Calculated properties

Crystal, Symmetry, Method, Mean atomic volume [Å3/atom]
ZrTa3C4, "Cmmm, no. 65", LAK, 11.8